MACE-MPA-0 (machine-learned potential) gives Sb$_4$AlNAs$_4$ [I$\bar{4}$] (same cell size and shape as Sb$_4$GaNAs$_4$) (remark: doubtful: it relaxed to a cell whose proportions differ from the given one's by over 8%; without LO-TO splitting) a highest optical phonon frequency at Γ of 311 1/cm. optPBE-vdW predicts that BiSnSbTe$_4$ [R3m] has a hole eff. mass (directional harmonic avg.) of 0.132 m_e. DFT (r2SCAN) predicts that MgYAlSn$_2$ [P3m1] (same cell size and shape as MgYAlGe$_2$) (remark: without LO-TO splitting) has a highest optical phonon frequency at Γ of 327 1/cm. Stillinger-Weber (force field) gives ordered Hg$_{0.6}$Zn$_{0.4}$Te [I$\bar{4}$m2] an isotropic shear modulus μ (Hill approximation) of 16.18 GPa, an aggregate Young's modulus Y (VRH) of 43.47 GPa, an elastic stiffness c11 of 73.96 GPa, an elastic stiffness c12 of 30.03 GPa, an elastic stiffness c13 of 36.69 GPa and an elastic stiffness c33 of 61.97 GPa. DD-RSH-CAM predicts that KNbO3 [Amm2] (-2.4% biaxial strain in the (001) plane) has a calculated direct band gap of 5.598 eV. WC predicts that CuAgIn2S4 [I-4] (remark: doubtful: the gap is so narrow that the bands may be crossed or inverted) has a calculated direct band gap of 0.036 eV. DFT (r2SCAN) predicts that Ti$_3$FeIrGa$_3$ [P$\bar{6}$] has a ρ$_{calc}$ of 8.333 g/cm³, an average nearest-neighbour interatomic distance of 2.552 Å, a cell parameter a of 6.840 Å, a unit-cell parameter c of 2.955 Å, a mean Ir–neighbor distance (11 nearest neighbors) of 2.705 Å and a mean Fe–neighbor distance (11 nearest neighbors) of 2.598 Å. DFT (PBEsol) gives AgSbSe3 [Cmcm] a cell volume per atom of 24 Å3/atom.